[HSE06@PBE] Be₃Cd₃S₅Se (space group P3m1): calculated band gap E_g = 2.60 eV